DFT results

GAM run on AlPSiS, Si_Al (q = 0) center in a sheet, 48 atoms per supercell (remark: doubtful) finished: net μ_spin per cell = 0.395 μ_B, max. atomic spin moment ms = 0.010 μ_B
GGA-PBEsol run on ordered LiNbSe₁.₅S₀.₅ in P3m1, No. 156 finished: ΔHf = -1.21 eV per atom
GAM run on HgCdOSe (100) in Pca2₁, No. 29, 16.7-Å-thick slab (remark: doubtful: it includes the strain energy of another functional's geometry) finished: γ_surf = 0.26 J/m^2
r²SCAN run on Cu₄Sc₂Y₂O₄TeSe₃ in I4mm, No. 107 finished: crystallographic density Dx = 6.101 g/cm3, average distance from each atom to its closest neighbor = 2.334 angstrom, lattice parameter a = 5.388 angstrom, cell length c = 17.82 angstrom, mean Se–neighbor distance (4 nearest neighbors) = 2.514 angstrom, mean Te–neighbor distance (4 nearest neighbors) = 2.616 angstrom
HSE run on InZn₆Cu₆ in C2/m, No. 12 finished: N(E) within ~0.4 eV of EF = 0.166 states/eV per atom
GGA-PBEsol run on ordered Ga₀.₈Al₀.₂Sb (100) in I-4, No. 82, 14.5-Å-thick slab finished: IP = 4.83 eV
PET-OMat-S (machine-learned potential) run on GaAuCa₂ in P4/mmm, No. 123 finished: shear modulus (VRH average) = 25.30 GPa, modulus of elasticity (Hill average) = 63.93 GPa, elastic stiffness constant C11 = 72.87 GPa, elastic stiffness constant C12 = 28.74 GPa, elastic stiffness constant C13 = 34.35 GPa, elastic stiffness constant C33 = 65.16 GPa
optB86b-vdW run on HfSbTe₄ in C2/m, No. 12, isolated sheet, 2L finished: WF = 5.34 eV